First-principles data

* rutile-type WO₂, (100) in-plane biaxial strain of +1%: hybrid DFT (HSE06) calculated band gap 0.00 eV
* C₆H₄BrNO in P2₁: r²SCAN+D3(BJ) enthalpy of formation 0.02 eV/atom
* Li₃AsSSe₃ in Amm2, Cm ordered phase, 42% dissimilar pairs: DFT (r2SCAN) volume per atom 23.3 Å³/atom
* BaPtP6 in C2/m: DFT (LDA) (remark: doubtful: it includes the strain energy of another functional's geometry) enthalpy of formation -0.47 eV/atom